Computed values

Ta₄MoC₄ (P3m1, no. 156) by r2SCAN meta-GGA => volume 11.8 Å³/atom